Computed values

| Compound | Space group | Functional | Result |
|---|---|---|---|
| LaCs3Cl6 | R3 | r2SCAN0 | formation energy -2.54 eV atom⁻¹ |
| Ga2Ca3N4 | C2/c | DFT (PBE) | formation energy -0.72 eV atom⁻¹ |
| AlLi2NaH6 | P-3 | DFT (PBEsol) | volume 9.7 Å^3/atom |
| Ba3Zn2Ga4 | P-62m | DFT (r2SCAN) | magnetic moment 0.03 μB per atom |
| LuTeF | Cmcm | hybrid DFT (HSE06) | calculated lowest direct bandgap 2.75 eV |
| Co4F15 | P1 | r2SCAN+U | theoretical density 3.92 g cm⁻³; formation energy with respect to competing phases 58 meV per atom |
| Gd2Li4O5 | I4/mmm | a learned potential, which relaxed it where DFT didn't | MLIP-relaxed volume 10.94 Å^3/atom; formation energy of the structure optimised solely with a machine-learnt potential -2.615 eV atom⁻¹; distance to the convex hull for the structure optimised solely with a machine-learnt potential 257 meV per atom |
| L12 Pt3Hf | Pm-3m | DFT (PBE) | theoretical density 19.29 g cm⁻³; formation energy with respect to competing phases -137 meV per atom; atomization energy per atom 6.83 eV atom⁻¹; Fermi-level density of states 0.05 per eV per atom |
| SiONH | Cc | hybrid DFT (HSE06) | calculated lowest direct bandgap 6.51 eV; theoretical density 2.19 g cm⁻³; formation energy with respect to competing phases 4 meV per atom |
| BiZnNa | P4/nmm | DFT (r2SCAN) | magnetic moment 0.00 μB per atom |
| RuCrSr2O6 | P4/mmm | DFT (r2SCAN) | formation energy -2.38 eV atom⁻¹ |
| Magnéli phase V5O9 | P-1 | r2SCAN+U | theoretical density 4.66 g cm⁻³ |